Computed values

bare Ru(0001) surface, H2 adsorbed on a full inhibitor layer of hexafluoroacetylacetone (enol) (bound by Hhfac → C5HO2F6* + ½ H2; 2.5 per nm²), 1.57 nm² supercell by r²SCAN+rVV10 (remark: this method missed its lab check on layers' densities and losses; the adsorbed molecule has a nearly broken bond) → molecular adsorption energy (negative if bound) -0.27 eV
non-crystalline In–Ga–Zn oxide with [In]:[Ga]:[Zn] = 1:3:6, O atom (bonded to 4 Zn; 3.02 Å from the defect) at interstitial H (charge -1; as a hydroxyl; nearest metals Zn at 2.5 Å, Zn at 2.6 Å, In at 2.7 Å, Ga at 3.0 Å and Zn at 3.0 Å) by LAK on r²SCAN geometries (remark: such values missed their lab check; a learned potential made the glass; it may ionize in a larger cell; metals trap two of the electrons, and in HSE06 such forms are almost never as stable as charge +1; includes a lasting rearrangement of the glass) → quadrupole coupling C_Q of ¹⁷O -2.94 MHz
otherwise H-covered Si(001)-2×1, band of the antisymmetric deformation of SiH3 bonded to Ge (2 modes per cell) at the reacting site after the step SiH3Cl(g) → SiH3* + Cl* (at the two atoms of one dimer (bare Ge and bare Ge)), 2.4 nm² cell by r²SCAN+rVV10 (remark: not checked against measurements; this method's intensities are noisy on Si and Ge, and weak ones by twofold or more; the product may have lower forms) → infrared intensity (per cell, field normal to the surface) 2.7 km/mol
cubic Co (cobalt metal) in #225, free-standing 1 nm thick (111) film, 5 monolayers, 300 K, transport along [1$\bar{2}$1] by RPBE on rescaled PBEsol geometries (remark: not checked against measurements; a lower magnetic state may have been missed) → ballistic conductance per width (Fermi level shifted by -0.2 eV) 14.7 G₀/nm, ballistic conductance per width (Fermi level shifted by -0.1 eV) 14.5 G₀/nm, ballistic conductance per width (Fermi level shifted by +0.1 eV) 16.7 G₀/nm, ballistic conductance per width (Fermi level shifted by +0.2 eV) 15.9 G₀/nm
cubic IrAl in #221, free-standing 0.64 nm thick (110) film, 3-atomic-layer slab, ordered H adsorption on the top side at a coverage of 7.9 × 10¹⁴ atoms/cm² by PBEsol on rescaled r²SCAN geometries (remark: this method missed its lab check on elements' work functions) → work function (mean of the top and bottom faces) 5.18 eV
a free-standing (101) film of 8 cation layers cut from polar orthorhombic (Pca21) HfO2, polar axis c, with 3 HF taken up on each face per 36 Å² cell by r²SCAN+rVV10 (remark: not checked against measurements; it may have no barrier to the lower form; only metastable) → polar displacement in the film's middle as a share of the bulk's (along the bulk's direction) 55 %, polar displacement of the cations relative to the anions in the film's middle (in-plane magnitude) 0.168 Å, polar displacement of the cations relative to the anions in the film's middle (toward the positive face) 0.056 Å
gaseous MoCl2Br, name: bromodichloromolybdenum by ωB97M-V//ωB97X-D3(BJ) (remark: not checked against measurements) → vertical ionization energy 9.21 eV, adiabatic ionization energy 9.00 eV, vertical electron affinity 1.90 eV, adiabatic electron affinity 2.62 eV, anion vertical detachment energy 3.21 eV
near-interface Si dangling bond with three Si neighbours in HfO$_{2}$/SiO$_{2}$/Si(001), 0.7 Å into the Si from interface 4, the lower (001) face of Si against SiO2, Fermi level at the VBM of Si, against H2 molecules by DFT-HSE06 (remark: one site in one model; not checked against measurements) → formation energy from the H-passivated site (charge +1) 1.11 eV, formation energy from the H-passivated site (charge 0) 1.03 eV, formation energy from the H-passivated site (charge -1) 1.81 eV
the reactant complex of the gas-phase reaction Si(CH3)3(OCH3) + Si(OH)3(Si(OH)3) → Si(CH3)3(Si(OH)3) + Si(OH)3(OCH3), singlet; second reactant: a molecular model of an oxygen vacancy, which is an Si-Si bond; surface modeled: silica by r²SCAN-D4//ωB97X-D3(BJ) (remark: not checked against measurements) → enthalpy at 298 K relative to the separated reactants -41.3 kJ/mol
gaseous WO2(NH2)2, name: diamidodioxotungsten by binary-encounter-Bethe (BEB) theory on Hartree-Fock orbitals with an ωB97M-V threshold (remark: not checked against measurements; Hartree-Fock's electronic state may differ from DFT's) → electron-impact ionization rate coefficient (Maxwellian electrons, kT = 2 eV) 1.5e-16 m³/s, electron-impact ionization rate coefficient (Maxwellian electrons, kT = 3 eV) 1.4e-15 m³/s, electron-impact ionization rate coefficient (Maxwellian electrons, kT = 5 eV) 1.1e-14 m³/s, electron-impact ionization rate coefficient (Maxwellian electrons, kT = 10 eV) 6.5e-14 m³/s
α-quartz germanium oxide in #152, Si dopant on a Ge site, atoms exchanged with reservoirs of the pure elements by r²SCAN with HSE06 band edges (remark: not checked against measurements) → formation energy with Fermi level in mid gap -3.69 eV, most stable charge with Fermi level in mid gap 0.00 e
gaseous Ti(SH), name: (sulfanyl)titanium by PBE0-D3(BJ)//ωB97X-D3(BJ) (remark: not checked against measurements) → adiabatic ionization energy 6.72 eV, vertical electron affinity 0.87 eV, adiabatic electron affinity 0.90 eV, anion vertical detachment energy 0.95 eV
the gas-phase reaction GeH3(SiMe3) → GeH3 + SiMe3 by a collision-limit estimate on CCSD(T)//PBE0-D3(BJ) (remark: not checked against measurements) → log10 of an upper bound on the high-pressure rate constant in s⁻¹ (200 °C) -16.7, log10 of an upper bound on the high-pressure rate constant in s⁻¹ (300 °C) -10.6, log10 of an upper bound on the high-pressure rate constant in s⁻¹ (400 °C) -6.3
B1 MgO with 1 substitutional Be on the Mg sublattice per 16-formula-unit supercell, (111) film at -1% biaxial strain, space group Cm, pseudocubic axes a ≤ b ≤ c by r²SCAN+rVV10 (remark: not checked against measurements; includes local shifts around the defects) → mean polar displacement of Mg along a 0.016 Å, mean polar displacement of Mg along b 0.016 Å, mean polar displacement of Mg along c 0.017 Å, ionic polarization from formal charges 10.9 μC/cm²
gas-phase reaction ScBr$_{3}$ + CH$_{3}$OH → Sc(CH$_{3}$O)Br$_{2}$ + HBr by collision-limit rate theory on r²SCAN-D4//ωB97X-D3(BJ) (remark: the same calculation in ωB97M-V missed its lab check on rates; no saddle was found, and the real rate may be far lower; the pair may be trapped as a complex) → log10 of an upper bound on the rate constant in cm³ molecule⁻¹ s⁻¹ (100 °C, high-pressure limit) -10.6, log10 of an upper bound on the rate constant in cm³ molecule⁻¹ s⁻¹ (200 °C, high-pressure limit) -10.3, log10 of an upper bound on the rate constant in cm³ molecule⁻¹ s⁻¹ (300 °C, high-pressure limit) -10.2, log10 of an upper bound on the rate constant in cm³ molecule⁻¹ s⁻¹ (400 °C, high-pressure limit) -10.0
restructured bare (010) surface of β-Ga$_{2}$O$_{3}$ following adsorption of 7.3 molecules of HBr per square nanometer, reaction HBr(g) → HBr(surface, split or whole), 1.37 nm² surface cell by RPBE//r²SCAN+rVV10 (remark: not checked against measurements; a rebuilt layer, which a real surface needn't reach) → mean reaction energy (from zero up to this coverage) -1.17 eV, mean reaction energy (from 5.1 per nm² up to this coverage) -0.83 eV
Al/Ta co-substituted anatase TiO$_{2}$ with 1 Al and 1 Ta on the Ti sublattice per 8 f.u., lowest in energy of the arrangements tried, cell shape and volume relaxed by HSE06 on r²SCAN+rVV10 geometries (remark: the same calculation in r2SCAN+rVV10 missed its lab check; these methods wrongly put other TiO2 phases below rutile) → energy relative to the rutile phase -88.0 meV per formula unit
tetragonal (P42/nmc) Hf0.5Zr0.5O2, stress-free, one quasi-random Hf16Zr16O64 cell by DFT-HSE06 (remark: the same calculation in r2SCAN+rVV10 missed its lab check; functionals disagree widely) → mean static permittivity (at fixed strain) 62.9, lowest principal static permittivity (at fixed strain) 17.8, middle principal static permittivity (at fixed strain) 85.1, highest principal static permittivity (at fixed strain) 85.8
cubic indium monoarsenide in #216, Sn dopant on an As site, BTE-RTA, T = 300 K, q = -1, n$_{def}$ = 1e20 cm⁻³, carrier-phonon scattering not included by r²SCAN + T-matrix and Boltzmann transport (remark: this method missed its lab check on dopants that give free carriers; the defect's scattering is probably a little low; the host's gap nearly or wholly closes in this functional) → phonon frequency (below which 50% of the heat is carried) 0.97 THz, phonon mean free path (below which 50% of the heat is carried) 360 nm
surface reaction NH$_{3}$_ads → NH$_{2}$_ads + H_ads on Mo(110) with 2.7 × 10¹⁴ cm⁻² of preadsorbed N(CH$_{3}$)$_{2}$, surface cell area 1.12 nm² by r²SCAN+rVV10//rev-vdW-DF2 (remark: not checked against measurements) → reaction energy (each species adsorbed separately) -1.20 eV
non-crystalline Ga-Zn oxide of metal composition Ga:Zn = 1:2, Ga atom (bonded to 4 O at 1.80 to 1.87 Å) (the 2nd highest in coupling of 3 such), defect-free, melt-quenched sample 2 by r²SCAN with semicore states (remark: such values missed their lab check; a learned potential made the glass) → quadrupole coupling C_Q of ⁷¹Ga -10.1 MHz
non-crystalline sp² BN, reaction B-N + NH3 → B-NH2 + H-N of one molecule with one B-N bond, representative scissile bond of 1.5 Å, attacked B center 3-fold coordinated by N, departing N 3-fold by B, angled 114° and 115° from that bond by transition-state theory on r²SCAN+rVV10 (remark: not checked against measurements; the glass is a bond-switching model; other bonds change too; may be several orders of magnitude too high; the highest of 2 saddles; includes the molecule's move from another atom, where it may react more easily; no tunnelling or back reaction) → log10 of the rate constant in s⁻¹ (once the molecule is beside the bond, 25 °C) -15.2
unimolecular gas-phase decomposition of Ir(C$_{2}$H$_{4}$)$_{2}$ to Ir(C$_{2}$H$_{4}$) + C$_{2}$H$_{4}$ by ωB97M-V//ωB97X-D3(BJ) (remark: not checked against measurements) → bond dissociation energy at 0 K 2.23 eV
the gas-phase ion-pair formation e⁻ + TiF4(NMe3) → TiF3(NMe3)⁺ + F⁻ + e⁻ by PBE0-D3(BJ)//ωB97X-D3(BJ) (remark: not checked against measurements) → thermochemical threshold energy at 0 K 8.67 eV
OH-terminated wurtzite ZnO(0001) with a bridging hydroxyl density of 5.6 nm⁻², reaction BuSH → SBu* + H* (by S-H scission; BuSH = butanethiol), supercell area 1.08 nm², p$_{gas}$ = 10 Pa by transition-state theory on optB88-vdW//r²SCAN+rVV10 (remark: r2SCAN+rVV10 missed its lab check on sticking probabilities; includes a rearrangement of the surface; no saddle was found; other bonds change too; the polar slab has an unscreened field; the product can fall back, so it assumes a further step that takes 1 s) → log10 of the net rate per site in s⁻¹, ignoring competing reactions (150 °C) 4.4, log10 of the net rate per site in s⁻¹, ignoring competing reactions (250 °C) 3.4, log10 of the net rate per site in s⁻¹, ignoring competing reactions (350 °C) 0.7, log10 of the net rate per site in s⁻¹, ignoring competing reactions (450 °C) -1.3
non-crystalline In–Ga–Zn oxide with [In]:[Ga]:[Zn] = 1:3:2, Zn atom (bonded to 4 O; 3.54 Å from the defect) at an O vacancy (charge 0; the missing O was bonded to 1 In, 1 Ga and 2 Zn; nearest metals Ga at 1.5 Å, Zn at 1.5 Å, Zn at 2.3 Å, In at 2.7 Å and Ga at 3.4 Å) by LAK on r²SCAN geometries (remark: such values missed their lab check; a learned potential made the glass) → quadrupole coupling C_Q of ⁶⁷Zn 18.8 MHz
perovskite SrTiO$_{3}$ supercell of 4 formula units with 1 Ti replaced by W and 1 Sr removed, most favorable arrangement found, cell and ions relaxed, space group P1, referred to pseudo-cubic axes a ≤ b ≤ c by DFT (LDA) (remark: the same calculation in PBEsol on the r2SCAN+rVV10 structure missed its lab check) → optical permittivity along a 6.34, optical permittivity along b 6.44, optical permittivity along c 6.13
non-crystalline In–Ga–Zn oxide with [In]:[Ga]:[Zn] = 1:1:2, Zn atom (neighbours O at 1.93, 1.94, 1.97 and 2.07 Å; nearest metal Zn at 2.87 Å; 2.25 Å from the defect) at interstitial H (charge +1; as a hydroxyl; nearest metals Zn at 2.2 Å, Zn at 2.5 Å, Zn at 2.5 Å, In at 2.7 Å and Zn at 3.1 Å) by HSE06 on r²SCAN geometries (remark: such values missed their lab check; a learned potential made the glass) → quadrupole coupling C_Q of ⁶⁷Zn 15.1 MHz, field-gradient asymmetry η 0.67
bcc elemental tantalum, diffusion of Ta-site Ni via Ta vacancies, path: the lowest for long-range travel by DFT-PBEsol → migration barrier 1.39 eV
an isolated pair of neutral N and Ga atoms, lowest electronic state found, head-on collision, by centre-of-mass energy by scalar-relativistic r²SCAN (remark: not checked against measurements) → distance of closest approach (at 1000 eV) 0.3794 Å, distance of closest approach (at 3000 eV) 0.2354 Å
the second intermediate in the aqueous cleavage of the Sb-O bond of Sb(OH)2-OSb(OH)2 (a cluster model of the native oxide of a III-V compound of Sb) by HF, 3 further explicit waters, etchant at 1 mol/L, associative path; at this point: adduct by B3LYP-D4/C-PCM → Sb-O distance (bond to the leaving group) 2.329 Å, Sb-F distance (new bond) 2.075 Å, angle between the new bond and the bond to the leaving group 160 degrees
LaF$_{3}$(s) in P-3c1, etch reaction LaF3(s) + NMe3(g) → LaF3(NMe3)(g) by rev-vdW-DF2//r²SCAN+rVV10 (remark: only r2SCAN+rVV10 has a lab check's verdict) → overall reaction energy per atom removed 2.86 eV